DFT results

formula, method, permanent electric dipole moment (μ) [D]
gaseous Sc(N(CH3)2)2(CH3), ωB97X-D3(BJ), 1.21
gaseous SiClI3, ωB97X-D3(BJ), 0.44